First-principles data

Calculations on orthorhombic O8Sn3V [Immm] with optB86b-vdW+U (remark: doubtful: it includes the strain energy of another functional's geometry) yield an energy of mixing ΔE_mix (reference states: SnO2 and VO2, both in space group P42/mnm) of -22.40 meV/atom.